First-principles data

Task: estimate the r2SCAN+rVV10//rev-vdW-DF2 result for the dissociation of adsorbed SiF into adsorbed F and Si on Rh(100) (remark: not checked against measurements).
Answer: surface reaction energy ΔE, each adsorbate in its own cell 1.39 eV

Task: estimate the r2SCAN+rVV10//rev-vdW-DF2 result for the reaction CH2C(O)CHCC* → CHC(O)CHCC* + H* on Al/Ru-terminated RuAl(110) (remark: not checked against measurements; the slab's lower magnetic state isn't used).
Answer: surface reaction energy ΔE, each adsorbate in its own cell -0.06 eV

Q: What does rev-vdW-DF2 give for CHCHNH$_2$(ads) → CHCHNH(ads) + H(ads) on Al-terminated NiAl(100) (remark: not checked against measurements)?
A: The surface reaction energy ΔE, each adsorbate in its own cell is -0.39 eV.

Task: estimate the r2SCAN+rVV10//rev-vdW-DF2 result for the step N$_2$O* → N$_2$* + O* on hfac-precovered Ir(111) (1.9 hfac/nm²) (1.61 nm² cell, hfac: hexafluoroacetylacetonate) (remark: not checked against measurements).
Answer: surface reaction energy ΔE, each adsorbate in its own cell -2.22 eV

Q: What does r2SCAN+rVV10//rev-vdW-DF2 give for the reaction CNH2* → NH2* + C* on Al/Cu-terminated η2-CuAl(001) (axes b < c < a) (remark: not checked against measurements)?
A: The surface reaction energy ΔE, each adsorbate in its own cell is -0.80 eV.

Task: estimate the HSE06-D3(BJ)//r2SCAN+rVV10 result for the reaction O-InMe2* + H2O2 → O-InMe(OMe)* + H2O (oxidant's insertion; following O-H* + InMe3 → O-InMe2* + CH4; the grafted In is bonded to one O and one OH of the surface) on α-cristobalite SiO2(101) with 4.9 single silanols per nm² (1.63 nm² cell) (remark: not checked against measurements; other bonds change too).
Answer: net energy change from isolated reactants to isolated products -2.75 eV, E(adsorbed products before desorption) − E(separated reactants) -3.26 eV and desorption energy of the gas-phase product 0.52 eV

Q: What does rev-vdW-DF2 give for the reaction Al(CH3CH(CH2)CH3)2* + ZrCpCl3* → Al(CH3CH(CH2)CH3)2Cl* + ZrCpCl2* on Al-terminated D023-ZrAl3(110) (remark: this method puts whole depositions too far uphill)?
A: The surface reaction energy ΔE, each adsorbate in its own cell is -0.38 eV.

Q: What does r2SCAN+rVV10//rev-vdW-DF2 give for the reaction Mo(CH3C(CH2)(CH3)N)((CH3)3CN)(N(CH3)2)2* → Mo((CH3)3CN)(N(CH3)2)2* + CH3C(CH2)(CH3)N* on Si-terminated Mo5Si3(110) (remark: this method puts whole depositions too far uphill)?
A: The surface reaction energy ΔE, each adsorbate in its own cell is -1.22 eV.

Task: estimate the r2SCAN+rVV10//rev-vdW-DF2 result for the reaction Hf(CH3O)(MeCp)2(NH2)* → Hf(CH3O)(MeCp)2(NH)* + H* on Hf/N-terminated HfN(100) (remark: this method puts whole depositions too far uphill).
Answer: surface reaction energy ΔE, each adsorbate in its own cell -0.18 eV